crystal & system & functional & remark & theoretical mean energy of the second-lowest majority-spin Mn d level in the gap (above the valence band edge) [eV] & theoretical bottom of the second-lowest majority-spin Mn d level in the gap (above the valence band edge) [eV] & theoretical top of the second-lowest majority-spin Mn d level in the gap (above the valence band edge) [eV] & filling of the second-lowest majority-spin Mn d level in the gap [%] & share on Mn of the second-lowest majority-spin Mn d level in the gap [%] \\
\hline
In2O3 (Ia-3) with Mn on 3.12% of the In sites (9.5×10²⁰ cm⁻³) & periodic array of neutral dopants, site beside 6 O, at the undoped r2SCAN lattice, site symmetry 2, no spin-orbit coupling & LAK on r2SCAN geometries & not checked against measurements; another form is close in energy, and other methods may prefer it & 1.04 & 1.02 & 1.05 & 100 & 50 \\
monoclinic β-Ga2O3 (C2/m) with 4.17% of the Ga atoms replaced by Mn (1.6×10²¹ cm⁻³) & ordered array of neutral impurities, 6 nearest-neighbor O, pure host's r2SCAN lattice, local symmetry C_s, spin-orbit coupling neglected & TASK on r2SCAN geometries & not checked against measurements; another form is close in energy, and other methods may prefer it & 2.44 & 2.37 & 2.49 & 0.0 & 61 \\